DFT results

Slack's formula on r2SCAN's elastic constants gives F₆GaRh in R3̄ a phonon thermal conductivity at T = 300 K (Slack model) of 9.3 W/(m K).